Computed values

[r2SCAN] Al-terminated CsCl-type NiAl(100) with 7.6 H atoms per nm², deposited at random and annealed, mean over 2 configurations, 131 Å² surface unit cell: average Al-H bonding distance, added atoms to substrate atoms = 1.69 Å, average Ni-H bonding distance, added atoms to substrate atoms = 1.56 Å
[r2SCAN] CsCl-type ScAl(110) with one adsorbed H atom per cell, 128 Å² surface cell (remark: the bare face reconstructs in this cell): average Al-H bonding distance, added atoms to substrate atoms = 1.91 Å, average Sc-H bonding distance, added atoms to substrate atoms = 2.04 Å
[r2SCAN] atomic hydrogen adsorbed on L12-structured Al3Lu(111) at one atom per cell, surface unit cell of area 120 Å²: average Al-H bonding distance, added atoms to substrate atoms = 1.91 Å, average Lu-H bonding distance, added atoms to substrate atoms = 2.09 Å